formula; system; method; remark; common logarithm of the reaction probability per surface collision from the gas phase at 300 °C, layer blocking not included
the reaction Ni(tmeda)Cl2* → Ni(CH3N(CH3)CH2CHN(CH3)CH3)Cl2* + H* on Al/Ni-terminated NiAl(110) precovered with 7.3 CH3 per nm²; 1.64 nm² cell, tmeda: tetramethylethylenediamine; harmonic transition-state theory on RPBE//rev-vdW-DF2; "may be too fast, as any rise to the separated fragments isn't counted; may be bound too weakly, as this method favours another spin"; -35.7
the reaction Mo(CH2CHCH2)4* → Mo(CH2CHCH2)3(CH2CHCH)* + H* on Mo(110) precovered with 2.9 CH2CHCH2 per nm²; 1.75 nm² cell; harmonic transition-state theory on optB88-vdW//rev-vdW-DF2; "the same calculation in rev-vdW-DF2 missed its lab check on clean surfaces' barriers; the layer rearranges into a higher form than its reference, and a lower one may exist; the search may have missed a lower arrangement of the layer; a lower path may have been missed; any barrier to entering the layer is left out; may be too fast, as any rise to the separated fragments isn't counted"; 0.0